DFT results

Within harmonic transition-state theory on optB88-vdW//rev-vdW-DF2, the reaction MoOBr2* → MoBr2* + O* on Si-terminated Mo5Si3(110) (remark: the same calculation in rev-vdW-DF2 missed its lab check on barriers; the saddle has no imaginary mode on a rigid slab; the barrier may be too low, as DFT didn't follow the whole path) is found to have a log10 of the forward rate constant in s⁻¹ (200 °C) of 12.0, a log10 of the forward rate constant in s⁻¹ (300 °C) of 12.2, a log10 of the forward rate constant in s⁻¹ (400 °C) of 12.4 and a log10 of the backward rate constant in s⁻¹ (300 °C, per site at unit coverages) of 5.8.

the reaction H2O* + F* → HF* + OH* on Si-terminated tetragonal WSi2(112) was studied in harmonic transition-state theory on rev-vdW-DF2 (remark: this method missed its lab check on barriers; the surface itself rearranges), where its log10 of the forward rate constant in s⁻¹ (200 °C, per site at unit coverages) equals 6.3, its log10 of the forward rate constant in s⁻¹ (300 °C, per site at unit coverages) equals 7.2, its log10 of the forward rate constant in s⁻¹ (400 °C, per site at unit coverages) equals 7.8 and its log10 of the backward rate constant in s⁻¹ (300 °C, per site at unit coverages) equals 10.9.

Within harmonic transition-state theory on rev-vdW-DF2, *CCHO → *CCO + *H over Ru(10-11) (remark: this method missed its lab check on barriers) is found to have a log10 of the forward rate constant in s⁻¹ (200 °C) of 8.5, a log10 of the forward rate constant in s⁻¹ (300 °C) of 9.5, a log10 of the forward rate constant in s⁻¹ (400 °C) of 10.2 and a log10 of the backward rate constant in s⁻¹ (300 °C, per site at unit coverages) of 4.7.

Within harmonic transition-state theory on optB88-vdW//rev-vdW-DF2, the reaction Ti(cyclo[CCHCHCHCH])* → Ti* + cyclo[CCHCHCHCH]* on Si-terminated C49-TiSi2(021) (axes a < c < b) (remark: the same calculation in rev-vdW-DF2 missed its lab check on barriers) is found to have a log10 of the forward rate constant in s⁻¹ (200 °C) of -10.2, a log10 of the forward rate constant in s⁻¹ (300 °C) of -6.1, a log10 of the forward rate constant in s⁻¹ (400 °C) of -3.2 and a log10 of the backward rate constant in s⁻¹ (300 °C, per site at unit coverages) of 6.2.

the reaction cyclo[CCCHCHCH]* → CCHCHCHC* on Mo(110) precovered with 10.7 O per nm² (1.12 nm² cell) was studied in harmonic transition-state theory on RPBE//rev-vdW-DF2 (remark: the layer has a lower arrangement that the search missed; the barrier may be far too high, as the path may not begin at the reactant's lowest pose; the layer rearranges into a higher form than its reference, and a lower one may exist), where its log10 of the forward rate constant in s⁻¹ (200 °C) equals 0.2, its log10 of the forward rate constant in s⁻¹ (300 °C) equals 2.5 and its log10 of the forward rate constant in s⁻¹ (400 °C) equals 4.1.

*AlHF → *AlH + *F over W(110) was studied in harmonic transition-state theory on optB88-vdW//rev-vdW-DF2 (remark: the same calculation in rev-vdW-DF2 missed its lab check on barriers), where its log10 of the forward rate constant in s⁻¹ (200 °C) equals -0.1, its log10 of the forward rate constant in s⁻¹ (300 °C) equals 2.0, its log10 of the forward rate constant in s⁻¹ (400 °C) equals 3.6 and its log10 of the backward rate constant in s⁻¹ (300 °C, per site at unit coverages) equals 10.7.

Within harmonic transition-state theory on RPBE//rev-vdW-DF2, *CH$_{3}$CH$_{2}$O → *CH$_{3}$CHO + *H over Ir(111) is found to have a log10 of the forward rate constant in s⁻¹ (200 °C) of 13.0, a log10 of the forward rate constant in s⁻¹ (300 °C) of 13.1, a log10 of the forward rate constant in s⁻¹ (400 °C) of 13.1 and a log10 of the backward rate constant in s⁻¹ (300 °C, per site at unit coverages) of 10.8.

Within harmonic transition-state theory on optB88-vdW//rev-vdW-DF2, the reaction CCHCHC(O)CHC* → CHCHC* + CCHCO* on Rh(111) (remark: the same calculation in rev-vdW-DF2 missed its lab check on barriers) is found to have a log10 of the forward rate constant in s⁻¹ (200 °C) of 5.0, a log10 of the forward rate constant in s⁻¹ (300 °C) of 6.5, a log10 of the forward rate constant in s⁻¹ (400 °C) of 7.6 and a log10 of the backward rate constant in s⁻¹ (300 °C, per site at unit coverages) of 6.8.

Within harmonic transition-state theory on optB88-vdW//rev-vdW-DF2, the dissociation of adsorbed CH$_{3}$CH$_{2}$CH$_{3}$ into adsorbed CH$_{3}$CHCH$_{3}$ and H on Mo/Si-terminated tetragonal MoSi$_{2}$(110) (remark: the same calculation in rev-vdW-DF2 missed its lab check on barriers) is found to have a log10 of the forward rate constant in s⁻¹ (200 °C) of 2.0, a log10 of the forward rate constant in s⁻¹ (300 °C) of 3.7, a log10 of the forward rate constant in s⁻¹ (400 °C) of 4.9, a log10 of the backward rate constant in s⁻¹ (300 °C, per site at unit coverages) of 7.2 and a log10 of the reaction probability per collision from the gas (300 °C) of -7.1.

CH$_{2}$C(O)CHCC* dissociation into CCCHCO* and CH$_{2}$* on Co(0001) was studied in harmonic transition-state theory on optB88-vdW//rev-vdW-DF2 (remark: the same calculation in rev-vdW-DF2 missed its lab check on barriers), where its log10 of the forward rate constant in s⁻¹ (200 °C) equals 6.3, its log10 of the forward rate constant in s⁻¹ (300 °C) equals 7.5, its log10 of the forward rate constant in s⁻¹ (400 °C) equals 8.4 and its log10 of the backward rate constant in s⁻¹ (300 °C, per site at unit coverages) equals 9.7.

dissociation of adsorbed CH$_{3}$N into CH$_{2}$N* and H* on Al-terminated Al$_{3}$Ti(110) was studied in harmonic transition-state theory on rev-vdW-DF2 (remark: this method missed its lab check on barriers), where its log10 of the forward rate constant in s⁻¹ (200 °C) equals 2.7, its log10 of the forward rate constant in s⁻¹ (300 °C) equals 4.5, its log10 of the forward rate constant in s⁻¹ (400 °C) equals 5.7 and its log10 of the backward rate constant in s⁻¹ (300 °C, per site at unit coverages) equals 8.3.

the reaction cyclo[CH(SiI)CHCHCHCH]* → (Cp)* + SiI* on Si-terminated NbSi2(10-12) was studied in harmonic transition-state theory on optB88-vdW//rev-vdW-DF2 (remark: the same calculation in rev-vdW-DF2 missed its lab check on barriers; the barrier may be too low, as DFT didn't follow the whole path), where its log10 of the forward rate constant in s⁻¹ (200 °C) equals 8.9, its log10 of the forward rate constant in s⁻¹ (300 °C) equals 9.8 and its log10 of the forward rate constant in s⁻¹ (400 °C) equals 10.5.